GGA-PBE predicts that TiTaV2O8 (P2/m) (remark: doubtful: it includes the strain energy of another functional's geometry) has an enthalpy of mixing ΔH_mix from the P2/m end members TiV3O8 and TiTa3O8 of -49.33 meV atom⁻¹.